formula & system & functional & remark & result \\
\hline
electron-impact dissociative attachment of LuI3 gas forming LuI2 and I⁻ & - & r²SCAN-D4//ωB97X-D3(BJ) & not checked against measurements & thermochemical threshold energy at 0 K 0.84 eV \\
amorphous SiO2 with one OH group to six Si (modelled as Si36O75H6) & one N2 molecule, at one cell's bottleneck, in a ring of 7 Si and 7 O atoms, centred 2.01 Å from the nearest atom of the undisturbed glass, closest contact N to O 2.50 Å & rev-vdW-DF2 on r²SCAN+rVV10 geometries & not checked against measurements; the glass is a bond-switching model & barrier to permeation (highest point of the easiest path through the glass, relative to the free gas) 1.20 eV; barrier to diffusion (highest point of the easiest path through the glass, relative to the lowest site) 1.40 eV \\
Sc/Ta co-doped tetragonal Hf0.5Zr0.5O2 (P42/nmc) with 6.25% Sc and 6.25% Ta on the cation sites & fully relaxed, single Hf14Zr14Sc2Ta2O64 SQS & r²SCAN+rVV10 & - & mean Bader charge of Sc 2.14 e; mean Bader charge of Hf 2.74 e; mean Bader charge of Zr 2.70 e; mean Bader charge of Ta 3.03 e; mean Bader charge of O -1.35 e \\
the gas-phase dissociation SnH(CF3) → SnH + CF3 & - & CCSD(T)//ωB97X-D3(BJ) & not checked against measurements & bond dissociation energy at 0 K 2.38 eV \\
P–Sc pair (neutral atoms, isolated) & lowest electronic state found, head-on collision, vs. center-of-mass energy & scalar-relativistic Hartree-Fock & not checked against measurements & distance of closest approach (at 1 eV) 1.989 Å; distance of closest approach (at 3 eV) 1.795 Å; distance of closest approach (at 10 eV) 1.514 Å; distance of closest approach (at 30 eV) 1.236 Å; distance of closest approach (at 100 eV) 0.952 Å; distance of closest approach (at 300 eV) 0.691 Å \\
an extra Ru atom in amorphous Si3N4 & charge +1, Fermi level at mid-gap, mean over cells' lowest sites & r2SCAN & not checked against measurements; a learned potential made the glass; the guest binds to a flaw of the glass in some cells & solution energy (against bulk Ru) 2.75 eV; solution energy (against a free Ru atom) -3.53 eV \\
InAs & erbium substitutional on indium, uncharged defects, concentration 1×10^20 cm^-3 & r²SCAN + T-matrix and Boltzmann transport & this method missed its lab check; the host's gap nearly or wholly closes in this functional & lattice thermal conductivity at 200 K 19.3 W/(m K); lattice thermal conductivity at 400 K 10.6 W/(m K); lattice thermal conductivity at 600 K 7.20 W/(m K) \\
α-Al2O3 & beryllium substitutional on aluminum, charge -1, atom: O with 1 Be at 1.63 Å and 3 Al at 1.85 to 1.97 Å, 1.6 Å from the defect & PBEsol ΔSCF on r²SCAN geometries & such values missed their lab check & core-level O 1s binding-energy shift (relative to the perfect crystal) -0.33 eV \\
amorphous Si3N4 with 4.3 NH2 and 4.3 NH per nm² & etch step (*N)3Si(NH2) + HF(g) + HF(g) → (*N)2SiF(NH2) + *NH + HF(g) (HF breaking the Si-N back bond, with a second HF as the proton's relay), 1.16 nm² cell, Si site starting with 1.73, 1.73, 1.79 and 1.79 Å bonds to N & r²SCAN+rVV10 & not checked against measurements; its edge-sharing tetrahedra may be unusually reactive; one patch of a glass that a learned potential made; one site of one small amorphous model; the surface is metastable, as it has a lower form & reaction energy (from the separated reactants to the separated products) -2.02 eV; reaction energy (from the separated reactants to the adsorbed products, before desorption) -2.85 eV; desorption energy of the gaseous product 0.83 eV \\
hydroxylated In2O3 (bixbyite) (111), 3.4 bridging OH/nm^2 & reaction OH* + CF3COOH → O2CCF3* + H2O (surface group's replacement), surface supercell of 1.78 nm² & RPBE//r²SCAN+rVV10 & not checked against measurements; no saddle was found; the product isn't quite the equation's & overall barrier (largest rise from any state to a later one, desorption included) 0.27 eV \\
H2O impurity (one molecule, intact or as two OH) in amorphous 2:3:1 In-Ga-Zn oxide & at a site beside a void where it rests at charge 0 as a whole molecule, with O bonded to In at 2.26 Å, Fermi level at the conduction band minimum, against water vapour & DD-PBE0 & a learned potential made the glass; not checked against measurements, and a related check on crystals missed; without dispersion; one site in one model & formation energy (charge 0) -0.24 eV \\
tetragonal (P42/nmc) ZrO2 with Ti on 6.25% of the cation sites & clamped to the polar phase's (111) plane at 0% biaxial strain, in its own lowest orientation, one quasi-random Zr30Ti2O64 cell & HSE06 on r²SCAN+rVV10 geometries & the same calculation in r2SCAN+rVV10 missed its lab check & energy relative to the polar Pca21 film 17.3 meV per formula unit \\
AlCl3 adsorbed on OH-terminated amorphous InGaZnO4 (6.9 OH nm⁻²) & molecularly adsorbed at 0.86 per nm² & HSE06-D3//r²SCAN+rVV10 & not checked against measurements; one small patch, and a learned potential made the glass; counts from the monomer, though the vapour can be largely dimers; the surface is metastable, as it has a lower form; a bond of the surface opens & adsorption energy (negative if bound) -2.92 eV \\
P42/nmc-phase ZrO2 with 12.5% Y and 6.25% Si cation substitution, compensated by vacancies on 3.12% of the O sites & fully relaxed, single Zr26Y4Si2O62 SQS & HSE06 on r²SCAN+rVV10 geometries & not checked against measurements & highest filled level relative to the polar Pca21 phase's (aligned at the anions) -0.12 eV; lowest empty level relative to the polar Pca21 phase's (aligned at the anions) 0.07 eV \\
the gas-phase dissociative electron attachment e⁻ + IO2 → IO⁻ + O & - & B2GP-PLYP-D3(BJ)//ωB97X-D3(BJ) & not checked against measurements & thermochemical threshold energy at 0 K 0.14 eV \\
bare Ir(111) surface & ordered monolayer of the thiol C4H10S (R-SH → RS* + ½ H2, R = butyl), 5.24 × 10¹⁴ molecules/cm², 1 per cell & BEEF-vdW on rev-vdW-DF2 geometries & not checked against measurements; a thicker slab probably binds a little more strongly & reaction energy per molecule (from the uncoated surface and the gas, negative if favourable) -1.48 eV \\